First-principles data

PdZnAl4 (I422) | PET-OMat-S (machine-learned potential) | volume 16.3 Å³/atom